DFT results

* bare Rh(111), I atom (bonded to 3 Rh of the surface) of reacted HI (split into I (on Rh) and H (on Rh)), coverage 1.01 per nm²: r2SCAN+rVV10 (remark: other products may be lower) shortest bond length I-Rh (to the surface) 2.64 Å, longest bond length I-Rh (to the surface) 2.65 Å, height above the adsorbate-free surface's top heavy atom 2.2 Å